Cu3PSe3S in Cm, (010) surface, ending in half a plane of CuSe over CuSe, from the bulk band edges / DFT-r2SCAN / ionization potential (IP): 5.19 eV
LaCuS₂ in P2₁/c, monoclinic, (001) slab, terminated by half a plane of S over Cu, from the bulk band edges / DFT-HSE06 / ionization potential (IP): 5.51 eV
LiCaMgSiN₃ in C2/m, monoclinic, (110) slab, terminated by N over LiCa, from the bulk band edges / DFT-HSE06 / ionization potential (IP): 4.17 eV
murdochite-type Mg₆MnO₈, (100) slab, terminated by O over Mg₄O₂, from the bulk band edges / DFT-HSE06 / ionization potential (IP): 6.57 eV
CoPSe in Pbca, orthorhombic, (100) slab, terminated by PSe over Co, from the bulk band edges / DFT-HSE06 / ionization potential (IP): 5.75 eV
K₂Pb(OH)₆ in R3̄, rhombohedral, (0001) slab, terminated by 3 H over 3 O, from the bulk band edges / DFT-HSE06 / ionization potential (IP): 6.33 eV
trirutile-type Bi₂MgO₆, (100) slab, terminated by 3 O over Bi₂Mg, from the bulk band edges / DFT-r2SCAN / ionization potential (IP): 8.07 eV
Sr2V2O7 in C2/m, (11-1) surface, ending in 2 O over V, from the bulk band edges / DFT-r2SCAN / ionization potential (IP): 7.34 eV